Simulation summary

HSE06 on r2SCAN geometries gives an In atom (bonded to 6 O; 3.58 Å from the defect) at an O vacancy (charge +2; the missing O was bonded to 3 In and 1 Ga; nearest metals Ga at 2.3 Å, In at 2.6 Å, In at 2.6 Å, In at 2.6 Å and Zn at 2.7 Å) in non-crystalline In–Ga–Zn oxide with [In]:[Ga]:[Zn] = 4:1:1 (remark: such values missed their lab check, which had only other elements; a learned potential made the glass) a quadrupole coupling C_Q of ¹¹⁵In of 232 MHz. HSE06 on r2SCAN geometries predicts that an In atom (bonded to 6 O; 3.67 Å from the defect) at interstitial H (charge -1; as a hydroxyl; nearest metals Zn at 2.3 Å, Zn at 2.4 Å, Zn at 2.7 Å, In at 2.7 Å and In at 3.0 Å) in amorphous In-Zn mixed oxide with a molar In-to-Zn ratio of 2:1 (remark: such values missed their lab check, which had only other elements; a learned potential made the glass; it may ionize in a larger cell; metals trap two of the electrons, and in HSE06 such forms are almost never as stable as charge +1) has a quadrupole coupling C_Q of ¹¹⁵In of -347 MHz. LAK on r2SCAN geometries gives an In atom (bonded to 5 O; to 6 O without the defect; 2.36 Å from the defect) at an O vacancy holding one H (charge +1; as H on metal; the missing O was bonded to 2 In and 2 Zn; nearest metals Zn at 1.9 Å, Zn at 2.0 Å, In at 2.2 Å, In at 2.4 Å and Ga at 3.3 Å) in non-crystalline In–Ga–Zn oxide with [In]:[Ga]:[Zn] = 5:1:3 (remark: such values missed their lab check, which had only other elements; a learned potential made the glass; the sign means little, as η is near 1) a quadrupole coupling C_Q of ¹¹⁵In of 186 MHz. r2SCAN with semicore states predicts that an In atom (bonded to 6 O at 2.10 to 2.26 Å) in amorphous In-Ga-Zn oxide (In:Ga:Zn = 3:1:1) (defect-free, quenched sample 7) (remark: such values missed their lab check, which had only other elements; a learned potential made the glass) has a quadrupole coupling C_Q of ¹¹⁵In of 164 MHz. HSE06 on r2SCAN geometries predicts that an In atom (bonded to 5 O; 3.62 Å from the defect) at interstitial H (charge +1; as a hydroxyl; nearest metals In at 2.5 Å, In at 2.6 Å, In at 2.6 Å, In at 3.0 Å and In at 3.4 Å) in amorphous In₂O₃ (remark: such values missed their lab check, which had only other elements; a learned potential made the glass) has a quadrupole coupling C_Q of ¹¹⁵In of 259 MHz. LAK on r2SCAN geometries gives an In atom (bonded to 6 O; 3.72 Å from the defect) at an O vacancy holding one H (charge +1; as H on metal; the missing O was bonded to 2 In and 1 Ga; nearest metals Ga at 1.9 Å, In at 2.1 Å, In at 2.7 Å, In at 3.3 Å and In at 3.5 Å) in amorphous In-Ga mixed oxide with a molar In-to-Ga ratio of 2:1 (remark: such values missed their lab check, which had only other elements; a learned potential made the glass) a quadrupole coupling C_Q of ¹¹⁵In of 407 MHz. r2SCAN gives an In atom (bonded to 5 O; to 6 O without the defect; 3.33 Å from the defect) at interstitial H (charge -1; as a hydroxyl; nearest metals In at 2.5 Å, In at 2.5 Å, In at 2.6 Å, In at 2.9 Å and In at 2.9 Å) in amorphous In-Zn mixed oxide with a molar In-to-Zn ratio of 5:1 (remark: such values missed their lab check, which had only other elements; a learned potential made the glass; the structure isn't a minimum in HSE06; it may ionize in a larger cell; metals trap two of the electrons, and in HSE06 such forms are almost never as stable as charge +1; includes a lasting rearrangement of the glass) a quadrupole coupling C_Q of ¹¹⁵In of 180 MHz and a field-gradient asymmetry η of 0.73. LAK on r2SCAN geometries predicts that an In atom (bonded to 6 O; 3.90 Å from the defect) at interstitial H (charge +1; as a hydroxyl; nearest metals Zn at 2.5 Å, In at 2.5 Å, In at 2.8 Å, In at 2.9 Å and Ga at 2.9 Å) in non-crystalline In–Ga–Zn oxide with [In]:[Ga]:[Zn] = 3:1:2 (remark: such values missed their lab check, which had only other elements; a learned potential made the glass) has a quadrupole coupling C_Q of ¹¹⁵In of -129 MHz.